formula & symmetry & system & functional & surface energy γ [J m-2] \\
\hline
TiF4 & I41/a & (001) surface & r²SCAN+U+rVV10 & 0.27 \\
Mn6TiO8 & Fm-3m & (210) surface & r2SCAN & 1.06 \\
o-Ni$_4$B$_3$(100) surface & - & treated as non-magnetic & PBEsol & 2.69 \\
tetragonal Ti$_2$Pt$_2$PbSn(113) surface & P-4m2 & - & r²SCAN+rVV10 & 1.99 \\